First-principles data

| Formula | Symmetry | System | Functional | Result |
|---|---|---|---|---|
| CoSc2Si2 | C2/m | - | r2SCAN | formation energy from the elements -0.82 eV per atom |
| BGa3N4 | Cm | start: r²SCAN, carriers: electrons | G0W0@r²SCAN, with spin-orbit coupling where it matters, averaged at 300 K, over all directions | G0W0 avg. electron mass m* 0.29 m_0 |
| ReW3Zr2 (111) surface | Pmma | - | r2SCAN | vacuum work function 3.89 eV |
| Zr2N2Te | I4/mmm | - | r²SCAN+rVV10 | crystal density 6.49 g/cm3; cohesion energy 6.44 eV per atom |
| Al8C8SrY2 (001) surface | P2/m | - | r2SCAN | ionization potential 1.31 eV |
| Cu16La7O32Ta | P2 | - | r²SCAN+U | crystal density 6.78 g/cm3; E_hull (compound itself excluded from the hull) 38 meV atom⁻¹; D(EF) 0.12 per eV per atom |
| BiCo2SnTiV | P-4m2 | - | r2SCAN | shear modulus μ 62 GPa; modulus of elasticity in tension 163 GPa |
| LaPtSb | F-43m | - | r2SCAN | mean atomic volume 26.6 Å³ per atom |
| BMg3Pt5 (032) surface | Pmc21 | - | r2SCAN | specific surface energy 1.62 J m-2 |
| Ge8Hf2NbSc | Imm2 | - | RPBE | hydrogen adsorption energy calculated with the RPBE functional -0.04 eV |
| GeHgSe (10-1) surface | P21/m | - | r²SCAN+rVV10 | specific surface energy 0.38 J m-2 |
| CaTe (0001) surface | P63/mmc | - | r²SCAN+rVV10 | ionization potential 5.34 eV |